r2SCAN+U predicts that samarium orthochromite in Pnma (for T = 300 K) has a lattice contribution to the thermal conductivity of 9.4 W m⁻¹ K⁻¹, a lattice thermal conductivity without isotope scattering of 9.6 W m⁻¹ K⁻¹, a lattice thermal conductivity κL for 100 nm grains of 4.9 W m⁻¹ K⁻¹, a lattice thermal diffusivity αL of 3.4 mm²/s, a CV/V of 2.81 MJ/(m³ K) and an anharmonic phonon linewidth as a percentage of phonon frequency (weighted by heat capacity) of 1.5.
r2SCAN meta-GGA gives zinc orthosilicate-II (for T = 600 K) a κL,a of 4.9 W m⁻¹ K⁻¹, a LTC along the b-axis of 4.9 W m⁻¹ K⁻¹ and a LTC along the c-axis of 5.1 W m⁻¹ K⁻¹.